crystal & functional & remark & migration barrier of the pair of substitutional Ti and a vacancy on Rh sites (along [1-10]) [eV] & migration barrier of the pair of substitutional Ti and a vacancy on Rh sites (along [11-4]) [eV] & migration barrier of the Ti interstitial or interstitialcy (along [1-10]) [eV] & migration barrier of the Ti interstitial or interstitialcy (along [11-4]) [eV] \\
\hline
Ti diffusion in the Σ9 symmetric tilt grain boundary of fcc Rh with (221) boundary plane and [1-10] tilt axis & r²SCAN & this method missed its lab check & 0.88 & 1.22 & 0.54 & 1.48 \\